Computed values

r2SCAN+rVV10 gives a gain peak (mostly the O-H stretch of hydrogen-bonded OH bonded to Hf and Si) in the infrared difference spectrum (after less before, reacting groups only, field normal to the surface, 20 cm-1 line width) of the step O-Hf(C5H5)(OH)2* + H2O → O-Hf(OH)3* + CpH (earlier: HfCp(NMe2)3 binds at O-H and loses NMe2 as HNMe2, then H2O replaces the grafted group's NMe2 with OH, releasing HNMe2 (twice)) on (101)-oriented alpha-cristobalite SiO₂ with 4.9 Q3 Si-OH surface sites per nm² (computational cell 1.6 nm² in area) (remark: not checked against measurements; the product may have lower forms) an IR band strength gained per cell, quoted for a single line with the same peak height of 150 km/mol.
r2SCAN+rVV10 gives a gain peak (mostly the antisymmetric deformation of CH3 bonded to C; the lower in wavenumber of 2 such) in the infrared difference spectrum (after less before, reacting groups only, field normal to the surface, 20 cm-1 line width) of the step Ru(dmbd)(CO)3 → Ru(dmbd)(CO)2* + CO* (dmbd = 2,3-dimethylbutadiene) on clean (111) surface of aluminum (computational cell 1.1 nm² in area) (remark: not checked against measurements; the product may have lower forms) an IR band strength gained per cell, quoted for a single line with the same peak height of 6.7 km/mol.
r2SCAN+rVV10 gives a gain peak (mostly the antisymmetric stretch of H bonded to Mo and Si) in the infrared difference spectrum (after less before, reacting groups only, field normal to the surface, 20 cm-1 line width) of the step SiH4 → SiH3* + H* on bare Mo(110) (1.1 nm² cell) (remark: not checked against measurements; the product may have lower forms) an IR band strength gained per cell, quoted for a single line with the same peak height of 3.0 km/mol.
r2SCAN+rVV10 gives a gain peak (mostly the O-H stretch of hydrogen-bonded OH bonded to three Al; the 3rd highest in wavenumber of 3 such) in the infrared difference spectrum (after less before, reacting groups only, field normal to the surface, 20 cm-1 line width) of the step O-H* + SiMe3(NMe2) → O-SiMe3* + HNMe2 on α-Al₂O₃(1-102) (hydroxylated, terminal OH: 4.1 nm⁻², bridging OH: 4.1 nm⁻²) (computational cell 1.2 nm² in area) (remark: not checked against measurements; the product may have lower forms) an IR band strength gained per cell, quoted for a single line with the same peak height of 130 km/mol.
r2SCAN+rVV10 gives a gain peak (mostly the symmetric C-H stretch of CH3 bonded to C) in the infrared difference spectrum (after less before, reacting groups only, field normal to the surface, 20 cm-1 line width) of the step N-H* + Mo(NtBu)2(NMe2)2 → N-Mo(NtBu)2(NMe2)* + HNMe2 on β-Si₃N₄(0001) with 6.0 NH₂/nm² and 6.0 NH/nm² (computational cell 1.5 nm² in area) (remark: not checked against measurements; the product may have lower forms) an IR band strength gained per cell, quoted for a single line with the same peak height of 44 km/mol.
r2SCAN+rVV10 gives a gain peak (mostly the symmetric C-H stretch of CH3 bonded to Si) in the infrared difference spectrum (after less before, reacting groups only, field normal to the surface, 20 cm-1 line width) of the step SiMe3(NMe2) → SiMe3* + NMe2* on bare InAs(110) (computational cell 1.6 nm² in area) (remark: not checked against measurements; the product may have lower forms) an IR band strength gained per cell, quoted for a single line with the same peak height of 3.0 km/mol.
r2SCAN+rVV10 gives a gain peak (mostly the symmetric C-H stretch of CH3 bonded to Ga) in the infrared difference spectrum (after less before, reacting groups only, field normal to the surface, 20 cm-1 line width) of the step GaMe3 → GaMe2* + Me* on clean (0001) surface of ruthenium (computational cell 1.0 nm² in area) (remark: not checked against measurements; the product may have lower forms) an IR band strength gained per cell, quoted for a single line with the same peak height of 12 km/mol.
r2SCAN+rVV10 gives a gain peak (mostly the Si-H stretch of SiH2 bonded to two O; the higher in wavenumber of 2 such) in the infrared difference spectrum (after less before, reacting groups only, field normal to the surface, 20 cm-1 line width) of the step O-H* + O-SiH2(NEt2)* → (O)2SiH2* + HNEt2 (earlier: SiH2(NEt2)2 binds at O-H and loses NEt2 as HNEt2) on amorphous InGaZnO₄ surface with 6.9 OH groups per nm² (computational cell 1.2 nm² in area) (remark: not checked against measurements; one small patch, and a learned potential made the glass; the product may have lower forms) an IR band strength gained per cell, quoted for a single line with the same peak height of 110 km/mol.
r2SCAN+rVV10 predicts that a gain peak (mostly the antisymmetric Ge-H stretch of GeH3 bonded to Ge) in the infrared difference spectrum (after less before, reacting groups only, field normal to the surface, 20 cm-1 line width) of the step GeH4(g) → GeH3* + H* (at neighbouring atoms of two dimers in one row (bare Ge and bare Ge)) on clean Si(001)-2×1 (2.4 nm² cell) (remark: not checked against measurements; the product may have lower forms) has an IR band strength gained per cell, quoted for a single line with the same peak height of 12 km/mol.
r2SCAN+rVV10 predicts that a gain peak (mostly the antisymmetric C-H stretch of CH3 bonded to N; the higher in wavenumber of 2 such) in the infrared difference spectrum (after less before, reacting groups only, field normal to the surface, 20 cm-1 line width) of the step Si-H* + Hf(NMe2)4 → Si-Hf(NMe2)3* + HNMe2 on 4H-SiC(0001):H (1 H per top Si) (computational cell 1.0 nm² in area) (remark: not checked against measurements; the product may have lower forms) has an IR band strength gained per cell, quoted for a single line with the same peak height of 5.3 km/mol.